Computed values

With DFT (PBEsol), we obtain for interstitial sulfur atom at the 1/2⟨111⟩ edge dislocation in cubic W [Im-3m] (dislocation with b = 1/2⟨111⟩ lying along ⟨112⟩ in the (110) slip plane, defect–image distance 7.7 Å along the line) a nearest-neighbor distance of S at the dislocation core of 2.27 angstrom, a q_Löwdin(S) at the dislocation core of 0.17 e, a separation between the most favourable binding site and the centre of the dislocation core of 1.7 angstrom and a percentage excess in Voronoi volume at its preferred site in the pristine core of 7.8 %.

Calculations on sulfur replacing iridium at the pure edge (1/2)⟨110⟩ dislocation in cubic Ir [Fm-3m] (dislocation with b = 1/2⟨110⟩ lying along ⟨112⟩ in the (111) slip plane, defect–image distance 9.4 Å along the line) with DFT (PBEsol) yield a distance between S and its closest neighboring atom in the bulk of 2.36 angstrom and a Löwdin charge of S in the bulk of 0.05 e.

With DFT (r2SCAN), we obtain for S on As's site at the Ga core of the 90° Shockley partial in GaAs [F-43m] (Burgers vector 1/6⟨112⟩, line along ⟨110⟩, glide plane (111), core structure: glide set, with the double-period reconstruction, one defect per 16.0 Å of line) a S nearest-neighbour distance at the dislocation core (q = +1) of 2.41 angstrom, a Löwdin charge on S at the dislocation core in charge state +1 of -0.11 e, a distance of the lowest-energy site from the dislocation core centre, charge state +1 of 4.3 angstrom and a Voronoi excess volume, before segregation, of its most favourable core site at charge +1 of -2.8 %.

With DFT (r2SCAN), we obtain for S substituting for C at the Si-core basal-plane 90° Shockley partial in hexagonal SiC [P63mc] (4H polytype, Burgers vector 1/3⟨1-100⟩, line along ⟨11-20⟩, glide plane (0001), core structure: glide set, with the double-period reconstruction, one defect per 12.3 Å of line) a distance between sulfur and its closest atom in the bulk, charge +2 of 2.18 angstrom and a Löwdin atomic charge on S in the bulk (q = +2) of 0.00 e.

Calculations on sulfur replacing copper at the pure edge (1/2)⟨110⟩ dislocation in cubic Cu [Fm-3m] (dislocation with b = 1/2⟨110⟩ lying along ⟨112⟩ in the (111) slip plane, defect–image distance 8.7 Å along the line) with DFT (PBEsol) yield a nearest-neighbor distance of S at the dislocation core of 2.36 angstrom, a q_Löwdin(S) at the dislocation core of -0.66 e, a separation between the most favourable binding site and the centre of the dislocation core of 3.7 angstrom and a percentage excess in Voronoi volume at its preferred site in the pristine core of -2.4 %.

With DFT (PBEsol), we obtain for interstitial sulfur atom at the 1/2⟨110⟩ edge dislocation in cubic Rh [Fm-3m] (dislocation with b = 1/2⟨110⟩ lying along ⟨112⟩ in the (111) slip plane, defect–image distance 9.3 Å along the line) a nearest-neighbor distance of S at the dislocation core of 2.16 angstrom, a q_Löwdin(S) at the dislocation core of 0.31 e, a separation between the most favourable binding site and the centre of the dislocation core of 4.6 angstrom and a percentage excess in Voronoi volume at its preferred site in the pristine core of 5.7 %.